Computed values

The point defect V_Ga in zinc-blende gallium monoarsenide [F-43m] (charge -1, spin 1, about C3v symmetry, nucleus: As with 3 Ga at 2.43 Å, 3.63 Å from the atom with the most spin) was studied in HSE (remark: probably depends on the cell's size; rough, as it's sensitive to the k-mesh), where its quadrupole coupling constant e²qQ/h of ⁷⁵As equals -49.9 MHz and its quadrupolar asymmetry parameter ηQ equals 0.00.